Simulation summary

compound & symmetry & theory & density of states within about 0.4 eV of the Fermi energy [states/eV per atom] \\
\hline
monoclinic NbCrMo4 & No. 10 & N12 & 0.654 \\